Relaxed structures from a DFT study of Ir on Si's site at the 90° Shockley partial in Si (Fd-3m)

They can include metastable forms and reference structures, such as a clean host or a free molecule. Learned potentials proposed many of the starting structures, and made any amorphous part.

The defect in the dipole's cell (IrSi575, charge -1), relaxed in r2SCAN:
576
Lattice="18.8433 -18.9121 -0.0004 21.0148 18.9121 -0.0003 0 0 15.3992" pbc="T T T"
Si 16.462 -12.983 0.039
Si 23.086 -12.987 0.047
Si 18.676 -12.197 0.037
Si 25.258 -12.149 0.043
Si 11.933 -9.846 0.025
Si 18.644 -9.836 -0.001
Si 25.232 -9.812 -0.001
Si 7.473 -6.659 0.047
Si 9.704 -5.788 0.044
Si 29.631 -3.609 0.012
Si 30.738 3.381 0.036
Si 30.724 5.795 0.028
Si 32.953 6.667 0.037
Si 26.262 9.032 0.006
Si 21.788 9.848 0
Si 28.495 9.853 0.028
Si 15.16 12.183 0.04
Si 21.751 12.209 0.037
Si 17.338 13.003 0.037
Si 23.968 12.994 0.047
Si 21.006 -16.15 0.096
Si 16.562 -15.343 0.075
Si 9.694 -3.371 0.067
Si 31.81 -2.872 0.095
Si 5.064 -2.749 0.105
Si 35.368 2.766 0.08
Si 8.648 2.899 0.13
Si 4.34 3.571 0.101
Si 17.237 15.354 0.087
Si 23.867 15.356 0.088
Si 19.415 16.162 0.088
Si 37.962 -0.389 0.154
Si 2.474 0.402 0.182
Si 35.718 0.411 0.191
Si 4.733 -0.393 0.255
Si 31.446 -0.576 0.367
Si 9.088 0.62 0.533
Si 29.238 -0.361 1.263
Si 11.359 0.63 1.427
Si 15.755 -0.394 1.697
Si 13.152 -3.472 1.826
Si 19.923 -3.534 1.843
Si 26.466 -3.531 1.843
Si 15.454 -2.739 1.825
Si 22.164 -2.729 1.846
Si 22.509 -0.389 1.798
Si 18.021 0.396 1.764
Si 24.82 0.369 1.804
Si 18.297 2.746 1.822
Si 25.023 2.72 1.838
Si 11.777 2.912 1.788
Si 20.537 3.545 1.837
Si 13.992 3.601 1.808
Si 15.3 -9.832 1.926
Si 21.955 -9.834 1.924
Si 28.52 -9.788 1.878
Si 17.531 -9.048 1.918
Si 24.151 -9.018 1.918
Si 17.568 -6.685 1.881
Si 24.181 -6.669 1.883
Si 30.72 -6.748 1.889
Si 13.086 -5.853 1.879
Si 19.802 -5.893 1.877
Si 26.386 -5.879 1.866
Si 27.34 3.378 1.882
Si 27.367 5.79 1.895
Si 14.053 5.94 1.85
Si 20.639 5.905 1.871
Si 29.602 6.62 1.948
Si 16.259 6.71 1.87
Si 22.876 6.688 1.882
Si 9.687 6.807 1.868
Si 29.611 9.025 1.949
Si 16.278 9.055 1.91
Si 22.903 9.054 1.918
Si 11.896 9.84 1.88
Si 25.136 9.834 1.93
Si 18.476 9.856 1.918
Si 17.692 -16.14 2.012
Si 19.89 -15.347 2.013
Si 13.101 -13.009 1.966
Si 19.789 -12.989 1.969
Si 15.324 -12.202 1.958
Si 21.987 -12.191 1.965
Si 10.814 -9.027 1.952
Si 10.828 -6.622 1.957
Si 32.903 -5.951 1.968
Si 6.317 -5.89 1.978
Si 32.83 -3.618 2.042
Si 6.242 -3.516 2.017
Si 34.976 -2.758 2.017
Si 28.631 -2.671 1.951
Si 8.464 -2.649 2.028
Si 31.975 2.675 1.988
Si 5.439 2.77 2.036
Si 34.188 3.534 1.99
Si 7.567 3.663 2.043
Si 7.509 5.996 1.973
Si 18.435 12.211 1.959
Si 25.107 12.208 1.965
Si 20.634 13.004 1.966
Si 20.527 15.36 2.01
Si 22.726 16.151 2.019
Si 1.401 -0.4 2.102
Si 34.667 -0.404 2.131
Si 39.004 0.41 2.092
Si 32.424 0.345 2.248
Si 5.802 0.421 2.205
Si 8.083 -0.311 2.391
Si 12.378 -0.302 3.421
Ir 28.6 -0.011 3.466
Si 26.13 -0.37 3.641
Si 14.674 0.408 3.595
Si 12.026 -2.645 3.742
Si 19.105 -0.398 3.692
Si 21.368 0.4 3.696
Si 28.5 2.338 3.714
Si 15.002 2.753 3.724
Si 17.226 3.542 3.748
Si 10.774 3.762 3.739
Si 18.642 -9.838 3.848
Si 25.226 -9.82 3.846
Si 14.17 -9.046 3.846
Si 20.857 -9.042 3.843
Si 27.42 -9.038 3.804
Si 14.201 -6.665 3.808
Si 20.897 -6.681 3.806
Si 27.418 -6.717 3.793
Si 29.624 -6.006 3.807
Si 16.455 -5.898 3.799
Si 23.112 -5.871 3.804
Si 29.621 -3.692 3.819
Si 16.559 -3.535 3.755
Si 23.245 -3.511 3.773
Si 18.822 -2.748 3.757
Si 25.466 -2.68 3.76
Si 21.633 2.753 3.755
Si 23.902 3.524 3.759
Si 17.327 5.899 3.788
Si 23.986 5.889 3.799
Si 10.78 6.067 3.78
Si 26.246 6.643 3.805
Si 19.544 6.698 3.798
Si 12.997 6.75 3.778
Si 26.263 9.031 3.847
Si 12.996 9.073 3.8
Si 19.571 9.057 3.837
Si 15.193 9.849 3.838
Si 21.788 9.846 3.845
Si 21.005 -16.152 3.946
Si 16.547 -15.35 3.929
Si 16.455 -12.989 3.89
Si 23.083 -12.991 3.896
Si 18.67 -12.2 3.887
Si 25.256 -12.155 3.892
Si 11.932 -9.851 3.874
Si 7.475 -6.662 3.896
Si 9.705 -5.79 3.893
Si 9.696 -3.372 3.916
Si 31.714 -2.756 3.931
Si 35.348 2.759 3.934
Si 30.713 3.372 3.876
Si 30.725 5.784 3.873
Si 32.949 6.663 3.884
Si 28.496 9.849 3.875
Si 15.154 12.185 3.882
Si 21.751 12.208 3.884
Si 17.332 13.008 3.887
Si 23.968 12.993 3.893
Si 17.228 15.36 3.935
Si 23.867 15.355 3.935
Si 19.407 16.164 3.941
Si 5.064 -2.75 3.954
Si 31.031 -0.462 4
Si 37.926 -0.391 4.026
Si 2.475 0.402 4.034
Si 8.649 2.899 3.98
Si 4.339 3.568 3.95
Si 4.734 -0.393 4.105
Si 35.661 0.399 4.071
Si 9.092 0.62 4.382
Si 11.363 0.631 5.275
Si 15.753 -0.392 5.545
Si 24.761 0.363 5.493
Si 28.511 -0.681 5.592
Si 22.47 -0.389 5.601
Si 18.018 0.396 5.607
Si 11.779 2.913 5.637
Si 27.335 3.38 5.595
Si 28.518 -9.793 5.725
Si 30.725 -6.778 5.725
Si 17.562 -6.691 5.728
Si 24.151 -6.706 5.735
Si 13.085 -5.854 5.728
Si 19.795 -5.898 5.724
Si 26.354 -5.947 5.723
Si 26.402 -3.616 5.693
Si 13.152 -3.472 5.675
Si 19.91 -3.538 5.686
Si 15.453 -2.738 5.673
Si 22.147 -2.732 5.68
Si 18.295 2.746 5.668
Si 25.014 2.713 5.671
Si 20.535 3.545 5.678
Si 13.993 3.601 5.656
Si 27.362 5.789 5.704
Si 14.054 5.941 5.697
Si 20.638 5.905 5.717
Si 16.26 6.709 5.717
Si 22.874 6.69 5.723
Si 9.686 6.802 5.717
Si 11.9 9.817 5.726
Si 13.082 -13.025 5.816
Si 19.783 -12.997 5.818
Si 15.31 -12.214 5.808
Si 21.98 -12.203 5.815
Si 15.292 -9.841 5.775
Si 21.942 -9.85 5.773
Si 17.525 -9.055 5.768
Si 10.813 -9.03 5.8
Si 24.137 -9.046 5.769
Si 10.827 -6.624 5.806
Si 6.318 -5.89 5.826
Si 32.888 -5.936 5.795
Si 32.804 -3.592 5.831
Si 28.635 -2.986 5.802
Si 31.925 2.658 5.829
Si 34.157 3.513 5.846
Si 7.508 5.993 5.822
Si 29.6 6.612 5.786
Si 29.61 9.021 5.799
Si 16.277 9.055 5.755
Si 22.902 9.055 5.764
Si 25.135 9.835 5.771
Si 18.475 9.856 5.765
Si 18.434 12.211 5.804
Si 25.107 12.209 5.81
Si 20.634 13.002 5.813
Si 17.689 -16.144 5.86
Si 19.887 -15.352 5.862
Si 6.244 -3.517 5.865
Si 34.953 -2.751 5.858
Si 8.465 -2.649 5.877
Si 39.004 0.407 5.938
Si 5.439 2.768 5.885
Si 7.568 3.661 5.892
Si 20.526 15.358 5.855
Si 22.725 16.149 5.866
Si 1.401 -0.402 5.95
Si 34.466 -0.422 5.953
Si 32.098 0.279 6
Si 5.805 0.42 6.054
Si 8.086 -0.311 6.24
Si 12.38 -0.301 7.271
Si 14.675 0.411 7.445
Si 19.101 -0.397 7.535
Si 25.604 -0.407 7.525
Si 27.841 0.346 7.53
Si 21.365 0.404 7.53
Si 27.418 -6.743 7.65
Si 16.454 -5.9 7.648
Si 16.557 -3.536 7.604
Si 23.182 -3.542 7.621
Si 25.398 -2.761 7.613
Si 18.819 -2.748 7.605
Si 12.027 -2.644 7.591
Si 28.359 2.673 7.609
Si 15.001 2.756 7.574
Si 21.624 2.755 7.599
Si 17.226 3.541 7.596
Si 23.89 3.532 7.59
Si 10.776 3.761 7.588
Si 17.326 5.899 7.636
Si 23.982 5.896 7.641
Si 10.781 6.066 7.63
Si 26.243 6.643 7.633
Si 13 6.745 7.629
Si 19.543 6.698 7.646
Si 16.448 -12.995 7.738
Si 23.081 -12.996 7.746
Si 18.664 -12.207 7.736
Si 25.254 -12.164 7.743
Si 11.927 -9.853 7.725
Si 18.633 -9.847 7.698
Si 25.222 -9.832 7.698
Si 20.847 -9.054 7.693
Si 27.419 -9.06 7.658
Si 14.167 -9.05 7.695
Si 7.474 -6.661 7.745
Si 14.199 -6.667 7.657
Si 20.876 -6.696 7.657
Si 29.647 -6.103 7.67
Si 23.087 -5.896 7.655
Si 9.705 -5.789 7.742
Si 29.662 -3.814 7.709
Si 30.712 3.366 7.74
Si 30.709 5.786 7.73
Si 32.941 6.658 7.737
Si 26.261 9.033 7.686
Si 12.999 9.065 7.652
Si 19.57 9.057 7.684
Si 21.787 9.847 7.692
Si 15.191 9.854 7.679
Si 28.495 9.851 7.721
Si 15.15 12.193 7.713
Si 21.751 12.208 7.731
Si 17.329 13.009 7.731
Si 23.968 12.993 7.74
Si 21.005 -16.155 7.794
Si 16.541 -15.356 7.774
Si 9.696 -3.372 7.765
Si 31.765 -2.88 7.813
Si 5.065 -2.751 7.802
Si 37.883 -0.397 7.838
Si 35.341 2.753 7.775
Si 8.65 2.898 7.83
Si 4.338 3.564 7.8
Si 17.222 15.362 7.774
Si 23.868 15.354 7.782
Si 19.402 16.162 7.781
Si 2.479 0.4 7.878
Si 35.593 0.386 7.859
Si 4.737 -0.395 7.953
Si 31.259 -0.6 8.122
Si 9.094 0.619 8.233
Si 11.366 0.631 9.126
Si 29.055 -0.654 9.181
Si 15.754 -0.391 9.394
Si 26.418 -3.601 9.539
Si 13.152 -3.47 9.525
Si 19.894 -3.542 9.542
Si 15.454 -2.737 9.523
Si 22.125 -2.738 9.542
Si 22.365 -0.385 9.493
Si 18.019 0.397 9.457
Si 24.598 0.415 9.468
Si 18.293 2.747 9.518
Si 24.961 2.757 9.535
Si 11.78 2.914 9.488
Si 20.532 3.547 9.528
Si 27.262 3.504 9.539
Si 13.994 3.604 9.51
Si 15.293 -9.839 9.625
Si 21.943 -9.848 9.623
Si 28.521 -9.802 9.581
Si 17.524 -9.055 9.618
Si 24.139 -9.043 9.618
Si 30.745 -6.811 9.6
Si 17.556 -6.692 9.58
Si 24.158 -6.701 9.583
Si 13.086 -5.852 9.578
Si 19.788 -5.901 9.578
Si 26.363 -5.936 9.569
Si 28.632 -2.924 9.566
Si 14.053 5.945 9.554
Si 20.637 5.907 9.566
Si 27.332 5.876 9.584
Si 29.595 6.629 9.646
Si 16.261 6.71 9.565
Si 22.872 6.693 9.571
Si 9.687 6.795 9.57
Si 29.609 9.033 9.65
Si 16.276 9.056 9.6
Si 22.9 9.057 9.612
Si 11.909 9.792 9.59
Si 25.134 9.836 9.617
Si 18.476 9.855 9.614
Si 17.687 -16.145 9.704
Si 19.886 -15.353 9.709
Si 13.088 -13.018 9.666
Si 19.783 -12.997 9.667
Si 15.315 -12.21 9.658
Si 21.981 -12.202 9.664
Si 10.814 -9.025 9.651
Si 10.828 -6.62 9.656
Si 32.914 -5.977 9.66
Si 6.317 -5.89 9.675
Si 32.856 -3.644 9.719
Si 6.243 -3.516 9.715
Si 34.984 -2.757 9.719
Si 8.465 -2.649 9.727
Si 31.952 2.663 9.692
Si 5.439 2.766 9.735
Si 34.175 3.522 9.693
Si 7.568 3.658 9.743
Si 7.508 5.989 9.674
Si 18.433 12.21 9.65
Si 25.107 12.209 9.657
Si 20.633 13.001 9.66
Si 20.525 15.358 9.699
Si 22.725 16.147 9.712
Si 1.391 -0.405 9.782
Si 34.595 -0.411 9.848
Si 38.987 0.403 9.756
Si 5.806 0.419 9.903
Si 32.308 0.315 9.982
Si 8.087 -0.311 10.09
Si 12.383 -0.301 11.123
Si 28.045 0.32 11.117
Si 25.749 -0.395 11.319
Si 14.681 0.409 11.298
Si 12.029 -2.643 11.442
Si 19.07 -0.396 11.405
Si 21.315 0.413 11.422
Si 28.4 2.661 11.436
Si 15.004 2.754 11.426
Si 17.229 3.543 11.449
Si 10.776 3.76 11.441
Si 18.639 -9.84 11.548
Si 25.225 -9.826 11.548
Si 27.421 -9.051 11.507
Si 14.169 -9.046 11.546
Si 20.853 -9.047 11.543
Si 14.198 -6.665 11.509
Si 20.884 -6.689 11.506
Si 27.423 -6.732 11.497
Si 29.643 -6.057 11.505
Si 16.452 -5.899 11.5
Si 23.098 -5.886 11.502
Si 29.652 -3.756 11.506
Si 16.552 -3.536 11.458
Si 23.201 -3.529 11.468
Si 18.812 -2.748 11.464
Si 25.422 -2.738 11.451
Si 21.607 2.763 11.46
Si 23.869 3.553 11.466
Si 17.327 5.902 11.488
Si 23.97 5.914 11.502
Si 10.781 6.065 11.484
Si 12.999 6.748 11.491
Si 19.546 6.697 11.499
Si 26.222 6.688 11.511
Si 12.999 9.07 11.525
Si 19.571 9.056 11.535
Si 26.253 9.063 11.548
Si 15.199 9.836 11.537
Si 21.789 9.845 11.545
Si 21.004 -16.154 11.641
Si 16.556 -15.347 11.624
Si 16.457 -12.987 11.588
Si 23.082 -12.993 11.596
Si 18.672 -12.201 11.586
Si 25.255 -12.16 11.592
Si 11.93 -9.847 11.575
Si 7.474 -6.655 11.596
Si 9.706 -5.786 11.593
Si 9.697 -3.369 11.616
Si 35.36 2.763 11.628
Si 30.732 3.386 11.588
Si 4.338 3.566 11.648
Si 30.719 5.8 11.58
Si 32.95 6.666 11.587
Si 28.495 9.859 11.575
Si 15.167 12.168 11.578
Si 21.75 12.207 11.581
Si 17.341 13.001 11.586
Si 23.969 12.989 11.591
Si 17.244 15.354 11.633
Si 23.866 15.351 11.632
Si 19.42 16.16 11.635
Si 31.782 -2.888 11.659
Si 5.062 -2.751 11.651
Si 37.949 -0.392 11.701
Si 2.47 0.399 11.718
Si 35.698 0.407 11.735
Si 8.649 2.898 11.681
Si 4.73 -0.395 11.797
Si 31.338 -0.602 11.994
Si 9.092 0.619 12.083
Si 29.082 -0.611 12.926
Si 11.363 0.629 12.976
Si 15.752 -0.392 13.256
Si 22.427 -0.383 13.324
Si 18.016 0.398 13.33
Si 24.692 0.405 13.278
Si 11.78 2.911 13.339
Si 28.52 -9.79 13.432
Si 17.563 -6.687 13.43
Si 24.169 -6.687 13.432
Si 13.086 -5.851 13.429
Si 19.796 -5.896 13.427
Si 26.374 -5.913 13.415
Si 26.444 -3.574 13.381
Si 13.152 -3.47 13.377
Si 19.907 -3.536 13.391
Si 28.657 -2.871 13.396
Si 15.453 -2.738 13.378
Si 22.144 -2.731 13.39
Si 18.292 2.748 13.376
Si 24.983 2.752 13.377
Si 20.531 3.548 13.395
Si 27.282 3.492 13.37
Si 13.995 3.598 13.361
Si 14.056 5.938 13.406
Si 20.636 5.908 13.425
Si 27.341 5.868 13.423
Si 16.262 6.708 13.42
Si 22.871 6.694 13.438
Si 9.687 6.805 13.42
Si 11.894 9.844 13.447
Si 13.098 -13.008 13.516
Si 19.789 -12.991 13.517
Si 15.324 -12.203 13.508
Si 21.986 -12.195 13.514
Si 15.298 -9.833 13.475
Si 21.95 -9.84 13.473
Si 10.815 -9.023 13.502
Si 17.529 -9.05 13.468
Si 24.146 -9.031 13.467
Si 30.72 -6.741 13.465
Si 10.828 -6.618 13.507
Si 32.918 -5.982 13.508
Si 6.316 -5.888 13.527
Si 31.972 2.676 13.539
Si 34.191 3.534 13.542
Si 7.509 5.995 13.524
Si 29.6 6.632 13.497
Si 29.611 9.035 13.5
Si 16.28 9.054 13.461
Si 22.899 9.058 13.47
Si 25.133 9.838 13.486
Si 18.479 9.853 13.467
Si 18.439 12.207 13.506
Si 25.105 12.211 13.517
Si 20.638 13 13.514
Si 17.698 -16.14 13.557
Si 19.894 -15.348 13.559
Si 32.866 -3.658 13.565
Si 6.241 -3.515 13.565
Si 34.993 -2.758 13.564
Si 8.463 -2.649 13.577
Si 1.413 -0.402 13.641
Si 39.024 0.411 13.623
Si 5.437 2.769 13.585
Si 7.566 3.662 13.592
Si 20.531 15.357 13.556
Si 22.73 16.148 13.566
Si 34.659 -0.403 13.682
Si 32.401 0.341 13.81
Si 5.797 0.42 13.751
Si 8.081 -0.311 13.939
Si 28.062 0.335 14.855
Si 12.376 -0.303 14.974
Si 25.786 -0.385 15.176
Si 14.67 0.408 15.151
Si 27.43 -6.703 15.348
Si 16.562 -3.534 15.308
Si 23.219 -3.52 15.317
Si 18.827 -2.746 15.315
Si 25.443 -2.725 15.298
Si 12.025 -2.645 15.293
Si 19.118 -0.396 15.257
Si 21.391 0.4 15.279
Si 28.406 2.661 15.276
Si 15.002 2.751 15.277
Si 21.632 2.754 15.312
Si 17.225 3.542 15.303
Si 23.898 3.527 15.326
Si 10.774 3.761 15.289
Si 17.327 5.9 15.341
Si 10.781 6.067 15.332
Si 12.998 6.752 15.333
Si 14.172 -9.044 15.396
Si 20.858 -9.042 15.393
Si 27.427 -9.028 15.357
Si 14.202 -6.663 15.359
Si 20.892 -6.683 15.356
Si 16.457 -5.897 15.35
Si 23.106 -5.876 15.352
Si 29.623 -5.947 15.38
Si 23.985 5.893 15.355
Si 26.246 6.641 15.378
Si 19.543 6.699 15.353
Si 12.997 9.076 15.361
Si 19.572 9.058 15.389
Si 15.195 9.847 15.391
